Sn2SrS3 in P-3m1 was studied in r2SCAN meta-GGA, where its effective mass of electrons equals 0.25 m₀.
Within r2SCAN meta-GGA, PdRaCl6 in R-3m (remark: doubtful) is found to have an effective mass of electrons of 0.58 m₀.
Within rVV10, TaRbSI4 in C2 is found to have an effective mass of electrons of 0.85 m₀.
Within DFT (PBEsol), Bi2PdCaO6 in R3 is found to have an effective mass of electrons of 0.93 m₀.
KRb3BrCl3F4 in Amm2 was studied in DFT-LDA, where its effective mass of electrons equals 1.21 m₀.
AlGaAsSb in R3m was studied in MGGAC, where its effective mass of electrons equals 0.10 m₀.
InSc2YN4 in I4/mmm was studied in rSCAN, where its effective mass of electrons equals 0.36 m₀.
K6OPo2 in P-3m1 was studied in r²SCAN+D3(BJ)-ATM, where its effective mass of electrons equals 0.25 m₀.
SrPb4S5 in Immm was studied in r2SCAN meta-GGA (remark: doubtful), where its effective mass of electrons equals 0.43 m₀.
Sc3InSeTe5 in R3m was studied in r²SCAN+D3(BJ), where its effective mass of electrons equals 0.41 m₀.
Sn3Al3Sr2BaH3 in R3 was studied in MS0, where its effective mass of electrons equals 0.29 m₀.
CuNa2RbSe2 in I4mm was studied in DFT (PBEsol), where its effective mass of electrons equals 0.31 m₀.
Within optB88-vdW, Sc4S3O4 in Amm2 (remark: doubtful) is found to have an effective mass of electrons of 0.41 m₀.
Within HSE06 hybrid DFT, Ga2HgSe2 in R-3m (remark: doubtful: it relaxed to a cell whose proportions differ from the given one's by over 8%) is found to have an effective mass of electrons of 0.18 m₀.
Within DFT (PBEsol), indium phosphate in C2221 is found to have an effective mass of electrons of 0.55 m₀.
BiCa4K4As3 in I4mm was studied in r2SCAN meta-GGA, where its effective mass of electrons equals 0.25 m₀.
Within GLLB-SC, B2CSe in I-42d is found to have an effective mass of electrons of 0.34 m₀.
GaAl2B2N5 in R3m was studied in r2SCAN meta-GGA, where its effective mass of electrons equals 0.42 m₀.
GaInNa2S4 in I-42m was studied in DFT-LDA, where its effective mass of electrons equals 0.22 m₀.
Within MS0, CsGeO6I in P312 is found to have an effective mass of electrons of 0.61 m₀.
Within HSE06 hybrid DFT, Ge2Sn2S3Se in Cm (remark: doubtful: it relaxed to a cell whose proportions differ from the given one's by over 8%) is found to have an effective mass of electrons of 0.19 m₀.
Cd7S4Te3 in Imm2 was studied in r2SCAN meta-GGA, where its effective mass of electrons equals 0.12 m₀.
Within LAK, Al2SrC2 in P-3m1 is found to have an effective mass of electrons of 0.38 m₀.
Within r²SCAN+D4, InSbO3 in Pna21 is found to have an effective mass of electrons of 0.92 m₀.
Al2NP in Pmn21 was studied in MS-B86bl, where its effective mass of electrons equals 0.26 m₀.
Bi2Ba3Se6 in R-3m was studied in rVV10, where its effective mass of electrons equals 0.27 m₀.
Ga4InAgTe4Se4 in P-42m was studied in DFT-LDA (remark: doubtful: the gap is so narrow that the bands may be inverted), where its effective mass of electrons equals 0.05 m₀.
CdZnGe2P3As in P1 was studied in SG4, where its effective mass of electrons equals 0.07 m₀.
MgSrBaAs2 in Cmc21 was studied in DFT (PBEsol), where its effective mass of electrons equals 0.32 m₀.
Within HSE06 hybrid DFT, RbLaF4 in P4/mmm is found to have an effective mass of electrons of 0.63 m₀.
TaScBa2O6 in P4/mmm was studied in r²SCAN+D3(BJ)-ATM, where its effective mass of electrons equals 0.62 m₀.
Within r2SCAN meta-GGA, PbZrZnO5 in P-1 is found to have an effective mass of electrons of 0.38 m₀.